Simulation summary

Zn₂Al₂Au₂Sc₃ (space group Cm, no. 8)
functional: r²SCAN+SOC
remark: doubtful: the cell and its end members may not have kept one structure
formation energy referenced to the C2/m phases of Sc₃Au₂Zn₄ and Sc₃Au₂Al₄: -10.74 meV/atom